{"compound": "TiN(100) (clean surface)", "system": "intact adsorbed benzaldehyde, coverage 0.86 per nm²", "method": "r2SCAN on r2SCAN+rVV10 geometries", "WF after adsorption [eV]": 3.31}
{"compound": "adsorbate-free Mo(110)", "system": "intact adsorbed CO2, coverage 0.89 per nm²", "method": "r2SCAN on r2SCAN+rVV10 geometries", "remark": "at best metastable, as a reacted form is lower", "WF after adsorption [eV]": 4.85}